First-principles data

* VNbN (P3m1): GGA-PBEsol atomic volume 11.9 Å³/atom
* Hf₃NbC₄ (Pm3̄m): PET-OMat-S (machine-learned potential) lowest optical phonon frequency at Γ (imaginary shown as negative) 154.6 cm^-1
* Cd₄Hg₂S₃Se₃ (P3m1): rSCAN (remark: doubtful: the gap is so narrow that the bands may be inverted) hole eff. mass (directional harmonic avg.) 0.183 m0
* Ti₂TaNbAl₁₂ (Pmmm): LAK (remark: doubtful: it includes the strain energy of another functional's geometry) formation energy from the elements -0.43 eV/atom